First-principles data

Mn2ZnAl (space group P4/mmm, no. 123) by PET-OMat-S (machine-learned potential) -> Voigt–Reuss–Hill shear modulus 82.23 GPa, modulus of elasticity (Hill average) 194.8 GPa, elastic stiffness coefficient c11 218.3 GPa, elastic stiffness coefficient c12 39.87 GPa, elastic stiffness coefficient c13 65.14 GPa, elastic stiffness coefficient c33 155.0 GPa
La2HfTiO7 (space group Imma, no. 74) by MACE-MPA-0 (machine-learned potential) -> Voigt–Reuss–Hill shear modulus 85.38 GPa, modulus of elasticity (Hill average) 220.9 GPa, max. Γ phonon freq. (computed cell) 709.5 cm^-1, La2Hf2O7–La2Ti2O7 mixing energy (Fd-3m endmembers as reference) 0.982 meV per atom, VRH Poisson's ratio 0.294, polycrystalline longitudinal sound velocity 6.565 km/s
MgCdO2 (space group P4/mmm, no. 123) by DFT (PBEsol) -> Voigt–Reuss–Hill shear modulus 70.45 GPa, modulus of elasticity (Hill average) 182.8 GPa, MgO–CdO mixing energy (Fm-3m endmembers as reference) 137.7 meV per atom, VRH Poisson's ratio 0.298, polycrystalline longitudinal sound velocity 6.361 km/s, isotropic aggregate V_S 3.414 km/s
Ir3Pd (space group Pm-3m, no. 221) by PET-OMat-S (machine-learned potential) -> Voigt–Reuss–Hill shear modulus 125.9 GPa, modulus of elasticity (Hill average) 329.3 GPa, max. Γ phonon freq. (computed cell) 201.3 cm^-1, mixing energy relative to Pd and Ir in the Fm-3m structure 173.4 meV per atom, VRH Poisson's ratio 0.308, polycrystalline longitudinal sound velocity 4.848 km/s
ReW2O9 (space group P-3m1, no. 164) by MACE-MPA-0 (machine-learned potential) -> Voigt–Reuss–Hill shear modulus 111.0 GPa, modulus of elasticity (Hill average) 282.0 GPa, max. Γ phonon freq. (computed cell) 989.2 cm^-1, ReO3–WO3 mixing energy (Pm-3m endmembers as reference) 13.97 meV per atom, VRH Poisson's ratio 0.270, polycrystalline longitudinal sound velocity 7.178 km/s
BaSr2Co3O6 (space group C2, no. 5) by PET-OMat-S (machine-learned potential) -> Voigt–Reuss–Hill shear modulus 28.34 GPa, modulus of elasticity (Hill average) 76.60 GPa, max. Γ phonon freq. (computed cell) 564.3 cm^-1, BaCoO2–SrCoO2 mixing energy (P3121 endmembers as reference) -0.024 meV per atom, VRH Poisson's ratio 0.352, polycrystalline longitudinal sound velocity 4.993 km/s
SnSi2Ge3 (space group Imm2, no. 44) by DFT (PBE) -> Voigt–Reuss–Hill shear modulus 45.61 GPa, modulus of elasticity (Hill average) 109.7 GPa, VRH Poisson's ratio 0.202, empirically estimated Vickers hardness 6.887 GPa, polycrystalline longitudinal sound velocity 5.250 km/s
Ta3Zr2NbN3 (space group Cm, no. 8) by MACE-MPA-0 (machine-learned potential) -> Voigt–Reuss–Hill shear modulus 89.31 GPa, modulus of elasticity (Hill average) 237.7 GPa, max. Γ phonon freq. (computed cell) 527.2 cm^-1, TaNbN–TaZrN mixing energy (P31m endmembers as reference) -9.817 meV per atom, VRH Poisson's ratio 0.331, polycrystalline longitudinal sound velocity 5.649 km/s
MgGeN2 (space group P3m1, no. 156) by PBEsol+D3 -> Voigt–Reuss–Hill shear modulus 65.54 GPa, modulus of elasticity (Hill average) 168.8 GPa, elastic stiffness coefficient c11 239.2 GPa, elastic stiffness coefficient c12 94.47 GPa, elastic stiffness coefficient c13 60.87 GPa, elastic stiffness coefficient c33 279.5 GPa
Sr4Al3InSn4 (space group P3m1, no. 156) by PET-MAD-S 1.6 (machine-learned potential) -> Voigt–Reuss–Hill shear modulus 25.77 GPa, modulus of elasticity (Hill average) 63.50 GPa, max. Γ phonon freq. (computed cell) 276.3 cm^-1, SrInSn–SrAlSn mixing energy (P63/mmc endmembers as reference) 6.589 meV per atom, VRH Poisson's ratio 0.232, polycrystalline longitudinal sound velocity 3.937 km/s
Sn3PbSi4C5Ge3 (space group Pm, no. 6) by MACE-MPA-0 (machine-learned potential) -> Voigt–Reuss–Hill shear modulus 33.08 GPa, modulus of elasticity (Hill average) 88.27 GPa, max. Γ phonon freq. (computed cell) 628.0 cm^-1, Sn4Si4C5Ge3–Pb4Si4C5Ge3 mixing energy (Pm endmembers as reference) -13.80 meV per atom, VRH Poisson's ratio 0.334, polycrystalline longitudinal sound velocity 4.843 km/s
Al4As3P (space group Pm, no. 6) by PET-OMAD-S (machine-learned potential) -> Voigt–Reuss–Hill shear modulus 30.62 GPa, modulus of elasticity (Hill average) 79.18 GPa, max. Γ phonon freq. (computed cell) 395.9 cm^-1, AlP–AlAs mixing energy (R-3m endmembers as reference) 10.53 meV per atom, VRH Poisson's ratio 0.293, empirically estimated Vickers hardness 4.623 GPa
Si6C3Sn2Ge (space group Cm, no. 8) by DFT (PBE) -> Voigt–Reuss–Hill shear modulus 69.23 GPa, modulus of elasticity (Hill average) 168.3 GPa, max. Γ phonon freq. (computed cell) 703.5 cm^-1, Si2CSn–Si2CGe mixing energy (R3m endmembers as reference) -3.908 meV per atom, VRH Poisson's ratio 0.215, empirically estimated Vickers hardness 10.45 GPa
Zr4C3N (space group Pm-3m) by DFT (PBE) -> Voigt–Reuss–Hill shear modulus 174.1 GPa, modulus of elasticity (Hill average) 417.4 GPa, ZrN–ZrC mixing energy (Fm-3m endmembers as reference) -39.74 meV per atom
Cs3RbH4 (space group Pm-3m, no. 221) by optB88-vdW -> Voigt–Reuss–Hill shear modulus 8.36 GPa, modulus of elasticity (Hill average) 20.18 GPa, RbH–CsH mixing energy (Fm-3m endmembers as reference) 10.00 meV per atom, VRH Poisson's ratio 0.206, polycrystalline longitudinal sound velocity 2.620 km/s, isotropic aggregate V_S 1.594 km/s
Ta2VCN2 (space group Amm2, no. 38) by MACE-MPA-0 (machine-learned potential) -> Voigt–Reuss–Hill shear modulus 70.38 GPa, modulus of elasticity (Hill average) 194.1 GPa
In3Ga2N2As3 (space group Cm) by MACE-MPA-0 (machine-learned potential) -> Voigt–Reuss–Hill shear modulus 26.68 GPa, modulus of elasticity (Hill average) 70.71 GPa, max. Γ phonon freq. (computed cell) 506.2 cm^-1
Nb6O3SiC2 (space group C2, no. 5) by DFT (PBEsol) -> Voigt–Reuss–Hill shear modulus 145.8 GPa, modulus of elasticity (Hill average) 366.4 GPa, max. Γ phonon freq. (computed cell) 569.7 cm^-1, Nb2OC–Nb2OSi mixing energy (Imm2 endmembers as reference) 133.7 meV per atom
Cd3CoSeS3 (space group Amm2, no. 38) by PET-OMat-S (machine-learned potential) -> Voigt–Reuss–Hill shear modulus 20.31 GPa, modulus of elasticity (Hill average) 53.96 GPa, max. Γ phonon freq. (computed cell) 273.6 cm^-1, Cd3CoS4–Cd3CoSe4 mixing energy (Amm2 endmembers as reference) 19.82 meV per atom, VRH Poisson's ratio 0.328, polycrystalline longitudinal sound velocity 4.080 km/s
Cd6S4TeSe (space group C222, no. 21) by Stillinger-Weber (force field) -> Voigt–Reuss–Hill shear modulus 34.33 GPa, modulus of elasticity (Hill average) 85.58 GPa, max. Γ phonon freq. (computed cell) 373.5 cm^-1, Cd3S2Se–Cd3S2Te mixing energy (I-4m2 endmembers as reference) 3.789 meV per atom, VRH Poisson's ratio 0.246, polycrystalline longitudinal sound velocity 4.417 km/s
Sn3Si5 (space group Amm2, no. 38) by r2SCAN meta-GGA -> Voigt–Reuss–Hill shear modulus 43.15 GPa, modulus of elasticity (Hill average) 107.2 GPa, VRH Poisson's ratio 0.242, empirically estimated Vickers hardness 6.515 GPa, polycrystalline longitudinal sound velocity 5.559 km/s, isotropic aggregate V_S 3.243 km/s
FeCoNi (space group P3m1, no. 156) by PET-OMat-S (machine-learned potential) -> Voigt–Reuss–Hill shear modulus 56.37 GPa, modulus of elasticity (Hill average) 152.1 GPa, elastic stiffness coefficient c11 289.3 GPa, elastic stiffness coefficient c12 138.9 GPa, elastic stiffness coefficient c13 84.43 GPa, elastic stiffness coefficient c33 316.0 GPa [measured: FeCoNi (Fm-3m): shear modulus = 60 GPa (polycrystal), Young's modulus = 162 GPa (polycrystal)]
In3GaAs2Sb2 (space group Fmm2, no. 42) by r2SCAN meta-GGA -> Voigt–Reuss–Hill shear modulus 27.42 GPa, modulus of elasticity (Hill average) 69.93 GPa, max. Γ phonon freq. (computed cell) 221.6 cm^-1, In2AsSb–Ga2AsSb mixing energy (P-4m2 endmembers as reference) 7.620 meV per atom, VRH Poisson's ratio 0.275, empirically estimated Vickers hardness 4.141 GPa
zinc-blende AlP (space group F-43m, no. 216) by PET-MAD-S 1.6+D3(BJ) (machine-learned potential) -> Voigt–Reuss–Hill shear modulus 48.20 GPa, modulus of elasticity (Hill average) 120.9 GPa, elastic stiffness coefficient c11 124.7 GPa, elastic stiffness coefficient c12 60.79 GPa, elastic stiffness coefficient c44 63.51 GPa, VRH Poisson's ratio 0.255
Mg6S2Se3Te (space group Pm, no. 6) by MACE-MPA-0 (machine-learned potential) -> Voigt–Reuss–Hill shear modulus 16.99 GPa, modulus of elasticity (Hill average) 45.58 GPa, max. Γ phonon freq. (computed cell) 330.4 cm^-1, VRH Poisson's ratio 0.341, polycrystalline longitudinal sound velocity 4.894 km/s, isotropic aggregate V_S 2.403 km/s
MnFe3 (space group Cmmm, no. 65) by MEAM (force field) -> Voigt–Reuss–Hill shear modulus 77.10 GPa, modulus of elasticity (Hill average) 200.1 GPa, VRH Poisson's ratio 0.297, polycrystalline longitudinal sound velocity 5.857 km/s, isotropic aggregate V_S 3.146 km/s, Debye temperature from elastic constants 458.6 K
Sr2HfZrO6 (space group P21/c, no. 14) by MACE-MPA-0 (machine-learned potential) -> Voigt–Reuss–Hill shear modulus 86.17 GPa, modulus of elasticity (Hill average) 217.5 GPa, VRH Poisson's ratio 0.262, polycrystalline longitudinal sound velocity 6.482 km/s, isotropic aggregate V_S 3.681 km/s, Debye temperature from elastic constants 504.1 K
Ti2Zn5Rh (space group I4/mmm) by PET-OMAD-S (machine-learned potential) -> Voigt–Reuss–Hill shear modulus 38.95 GPa, modulus of elasticity (Hill average) 106.0 GPa, max. Γ phonon freq. (computed cell) 287.1 cm^-1, VRH Poisson's ratio 0.361, polycrystalline longitudinal sound velocity 4.824 km/s, isotropic aggregate V_S 2.251 km/s
TiVO4 (space group P-421m) by SevenNet-l3i5 (machine-learned potential) -> Voigt–Reuss–Hill shear modulus 80.48 GPa, modulus of elasticity (Hill average) 215.1 GPa, elastic stiffness coefficient c11 262.4 GPa, elastic stiffness coefficient c12 180.9 GPa, elastic stiffness coefficient c13 184.9 GPa, elastic stiffness coefficient c33 370.4 GPa
VMnAlB2 (space group Amm2, no. 38) by SevenNet-0 (machine-learned potential) -> Voigt–Reuss–Hill shear modulus 58.19 GPa, modulus of elasticity (Hill average) 160.0 GPa, VRH Poisson's ratio 0.375, polycrystalline longitudinal sound velocity 7.395 km/s, isotropic aggregate V_S 3.311 km/s, Debye temperature from elastic constants 522.0 K
Ti2CoNiSi2 (space group Pmn21, no. 31) by PET-OMat-S (machine-learned potential) -> Voigt–Reuss–Hill shear modulus 91.92 GPa, modulus of elasticity (Hill average) 233.5 GPa, VRH Poisson's ratio 0.270
MgCdZnO3 (space group P3m1, no. 156) by DFT (PBEsol) -> Voigt–Reuss–Hill shear modulus 67.01 GPa, modulus of elasticity (Hill average) 176.6 GPa, elastic stiffness coefficient c11 251.6 GPa, elastic stiffness coefficient c12 116.0 GPa, elastic stiffness coefficient c13 108.3 GPa